Computed values

* intermetallic Mg2Pd2In3 in C2/m, monoclinic, (110) facet, 7.8 Å thick: HSE06 density of states within about 0.2 eV of the Fermi level 0.327 states/eV per atom
* strontium gold zinc germanide SrAuZn2Ge in Fmm2, orthorhombic: r²SCAN density of states within about 0.4 eV of the Fermi level 0.300 states/eV per atom
* RuCu2Al3 in P4/mmm, (110) surface, 12.8 Å film: HSE06 density of states within about 0.2 eV of the Fermi level 0.247 states/eV per atom
* intermetallic NiPd3Au3Al in C2/c, monoclinic: r²SCAN density 13.61 g/cm³, mean distance to the nearest neighbour 2.681 Å, lattice constant a 5.739 Å, lattice constant b 14.84 Å, lattice constant c 5.712 Å, β of the conventional cell 91.62 °